Calculated properties

## Li2MgSiO4 (lithium magnesium orthosilicate) (No. 82), temperature: 300, bands: hse06, doping: 20
r2SCAN's bands fitted to HSE06's (without spin-orbit coupling) results
HSE06 band gap of the band structure used (negative for band overlap): 6.81 eV